DFT results

| Formula | Symmetry | Method | Plasma energy [eV] | Fermi velocity vF (rms) [×10⁵ m/s] | λ × ρ0 [×10⁻¹⁶ Ω m²] | Minimum plasma frequency [eV] | Largest principal plasma frequency [eV] | Resistivity–mean free path product along the best axis [×10⁻¹⁶ Ω m²] |
|---|---|---|---|---|---|---|---|---|
| Ba2NiCu3Si2 | P3m1 | r2SCAN meta-GGA | 3.92 | 5.56 | 19.4 | 2.24 | 4.53 | 15.2 |
| SbP2 | No. 12 | r2SCAN+rVV10 | 3.66 | 11.9 | 44.4 | 0.37 | 6.31 | 15.0 |
| Dy2PtAl6Si4 | R-3m | r2SCAN meta-GGA | 4.00 | 7.41 | 24.0 | 1.95 | 4.70 | 17.6 |
| Ti2VPd8 | No. 12 | r2SCAN meta-GGA | 2.08 | 2.08 | 25.8 | 1.83 | 2.22 | 21.7 |
| Ba4LaPt3O12 | No. 12 | r2SCAN meta-GGA | 0.75 | 0.96 | 93.4 | 0.49 | 1.04 | 51.6 |
| La3PtZn3 | No. 44 | r2SCAN meta-GGA | 2.77 | 2.81 | 19.6 | 2.18 | 3.09 | 15.4 |
| Sr3Ir4Zn2 | No. 12 | r2SCAN meta-GGA | 2.34 | 2.65 | 28.6 | 1.69 | 2.68 | 20.7 |
| Nb3Mn4Al | No. 123 | r2SCAN meta-GGA | 3.01 | 3.60 | 21.8 | 0.80 | 3.64 | 15.0 |